crystal	symmetry	system	functional	remark	formation enthalpy [eV]
monoclinic Cd₅B₃O₉Cl	Cm, no. 8	neutral V_Cd (next to 2 Cl and 4 O), 36-atom cell, from the pure elements	PBEsol	-	4.4
monoclinic Ge₂TeS₂	Cc, no. 9	neutral V_S (2-fold site), 30-atom cell, from the pure elements	HSE06	-	1.2
orthorhombic Sn₄PdRhCa₂	Amm2, no. 38	neutral Sn_Pd, 32-atom cell, from the pure elements	MS-PBEl	doubtful: it includes the strain energy of another functional's geometry	2.3
SnGe3Si	P1	neutral Ge vacancy (next to 1 Si and 3 Sn), 30-atom cell, from the pure elements	HSE06	doubtful: it includes the strain energy of another functional's geometry	1.7
orthorhombic IrMg₄Ca	Pmma, no. 51	neutral Ca_Ir, 24-atom cell, from the pure elements	HSE06	doubtful: it includes the strain energy of another functional's geometry	3.5
orthorhombic CuIrLa₂Mg₄	Amm2, no. 38	neutral Ir_Mg (next to 1 Cu, 2 Ir, 5 La and 4 Mg), 24-atom cell, from the pure elements	HSE06	doubtful: it includes the strain energy of another functional's geometry	0.3
trigonal ZrHfSe₂Te₂	P3̄m1, no. 164	neutral Te_Se (next to 3 Hf), 48-atom cell, from the pure elements	LDA	doubtful: it includes the strain energy of another functional's geometry	0.7
B6P2AsSb3	P3m1	neutral B-on-Sb antisite (site 2 of 3), 48-atom cell, from the pure elements	LDA	doubtful: it includes the strain energy of another functional's geometry	2.0